HSE06+D3(BJ) predicts that P2OS2 (Cmc21) (on the lattice of As2OS2) has a calculated band gap Eg of 1.4 eV.